Simulation summary

| Compound | Symmetry | System | Method | Remark | Result |
|---|---|---|---|---|---|
| WReS4 | No. 187 | at p = 4.5 GPa | PW91 | - | density of states within about 0.2 eV of the Fermi energy 0.535 states/eV per atom; largest local magnetic moment (spin contribution) 0.000 μB |
| Lu2YSc3O9 | No. 156 | +3% isotropic strain within the (0001) plane | DFT-LDA | - | computed energy gap 3.16 eV |
| TiNbO4 | No. 115 | - | DFT (PBEsol) | - | a 3.449 angstrom; unit-cell parameter c 5.074 angstrom; crystal density 5.634 g/cm^3; average nearest-neighbor distance ⟨dNN⟩ 1.960 angstrom; minimum distance from O to its nearest neighbors 1.960 angstrom; largest O–ligand distance in the first coordination shell 1.961 angstrom |
| Ruddlesden-Popper Sr2TiO4 | No. 139 | +0.75% isotropic strain within the (100) plane | DFT (PBEsol) | - | strain energy Es 1.377 meV/atom; mean in-plane stress (negative in compression) 2.140 GPa |
| CoCu | P4/nmm | - | WC | - | density of states within about 0.2 eV of the Fermi energy 0.887 states/eV per atom; avg. Fermi velocity vF 3.365 10⁵ m/s; spin polarization near the Fermi level -59.81 %; largest local magnetic moment (spin contribution) 1.511 μB |
| Ba3Au2 | No. 148 | -2% isotropic strain within the (0001) plane | DFT (PBEsol) | - | εzz (z normal to the (0001) plane) 2.246 % |
| MgZn2O3 | No. 8 | +1.6% [100] uniaxial strain | DFT (PBE) | - | strain energy Es 1.072 meV/atom; uniaxial stress (tension positive) 1.865 GPa |
| RuMo4 | No. 139 | at p = 3 GPa | MACE-MPA-0 (machine-learned potential) | - | mean atomic volume 15.4 Å³/atom |
| Ta2CSi | Pmm2 | - | PET-MAD-S 1.6 (machine-learned potential) | - | bulk modulus K 206 GPa |
| Cd2TeSe | No. 115 | -1.5% isotropic strain within the (001) plane | CHGNet 0.3.0 (machine-learned potential) | without LO-TO splitting | maximum zone-center phonon frequency (no LO-TO splitting) 135 cm-1 |
| InAlPAs | No. 160 | +2% isotropic strain within the (0001) plane | GFN1-xTB (tight binding) | without LO-TO splitting | maximum zone-center phonon frequency (no LO-TO splitting) 349 cm-1 |
| BaSrO2 | No. 166 | -4.5% isotropic strain within the (0001) plane | MACE-MPA-0 (machine-learned potential) | - | strain energy Es 39.20 meV/atom; mean in-plane stress (negative in compression) -7.664 GPa |